Computed values

With r2SCAN+rVV10, we obtain for Ga$_2$SiS in I$\bar{4}$2d, no. 122 a magnetic moment of 0.00 μB/atom.
Calculations on ZrNbGa in I4/mmm, no. 139 with r²SCAN yield a magnetic moment of 0.00 μB/atom.